DFT results

r2SCAN+rVV10 gives Cs2Mg2Te2Se (space group C2/m) an occupation n_5p per Cs atom of 6.0, a VBM-referenced center of mass of the occupied Cs 5p partial DOS of -8.01 eV, an occupation n_5s per Te atom of 1.9, a VBM-referenced center of mass of the occupied Te 5s partial DOS of -9.93 eV, an occupation n_5p per Te atom of 5.3 and a VBM-referenced center of mass of the occupied Te 5p partial DOS of -1.33 eV. r2SCAN gives Ca6Ag16P (space group Im-3m) a calculated band gap Eg of 0.00 eV. r2SCAN gives ordered Mg0.2Zn0.8Cu (space group P4/mmm) a plasma frequency of 8.77 eV, an RMS Fermi velocity of 12.5 ×10⁵ m/s, an electrical resistivity times electron MFP of 8.13 ×10⁻¹⁶ Ω m², a lowest Drude plasma frequency of 8.04 eV, a highest plasma frequency ωp in any direction of 9.11 eV and a ρλ product along the best axis of 7.51 ×10⁻¹⁶ Ω m². r2SCAN gives ErZnGa (space group P63/mmc) a minimum Zn–Ga interatomic distance of 2.50 angstrom and a minimum Er–Zn interatomic distance of 3.08 angstrom. r2SCAN gives LaRuAsF (space group P4/nmm) a V/N of 17.9 A^3/atom. r2SCAN predicts that FeGa2Al6 (space group P-62m) has a d ln M/d ln V of 2.90 and a hydrostatic bulk modulus of 87.2 GPa. HSE06 gives Na2MnHfS4 (space group P2/m) a calculated minimum vertical gap between the valence and conduction bands of 1.55 eV and a calculated electronic band gap Eg with SOC included of 1.52 eV. r2SCAN gives L10 CoNi (space group P4/mmm) an occupation n_3d per Co atom of 7.7, an occupied Co 3d band center relative to the Fermi level of -3.00 eV, an occupation n_3d per Ni atom of 8.8 and an occupied Ni 3d band center relative to the Fermi level of -2.42 eV. r2SCAN gives Ba2Mg3F10 (space group C2/m) a bandgap pressure coefficient αP of 94.8 meV/GPa, a calculated derivative of the band gap with respect to ln V of -7.25 eV, a calculated volume deformation potential of the minimum direct band gap of -7.53 eV and a hydrostatic bulk modulus of 76.5 GPa. r2SCAN+U+rVV10 gives CoMoSeO6 (space group P21212) an average Bader volume of Co of 9.3 Å3, an average Bader volume of Mo of 10.1 Å3, an average Bader volume of Se of 12.1 Å3 and an average Bader volume of O of 13.0 Å3. HSE06 gives Pd3PtTe8 (space group C2/m) a calculated band gap Eg of 0.00 eV. r2SCAN gives MoCr2Ga (space group P42/mmc) a real part of the relative permittivity at 633 nm of 5.3 and an imaginary relative permittivity (2nk) at 633 nm of 20.